DFT results

Compound & System & Theory & Result \\
\hline
clean Si(001)-(2×1) with one subsurface Sn atom just below the reaction site & reaction SiH2Cl2(g) → SiHCl2* + H* (dissociative adsorption) at the two atoms of one dimer (bare Si and bare Si), surface supercell of 2.36 nm² & r2SCAN+rVV10 & length of the new Si-Si bond in the product 2.34 Å; length of the new H-Si bond in the product 1.49 Å \\
hydrogen-terminated Si(001)-2×1 surface, in-plane strain −1.5% (positive = tensile) & reaction SiH2(g) + H* → SiH3* (insertion in a surface bond) at a surface Si atom, surface supercell of 2.29 nm² & r2SCAN+rVV10 & length of the new Si-Si bond in the product 2.33 Å; length of the new Si-H bond in the product 1.49 Å \\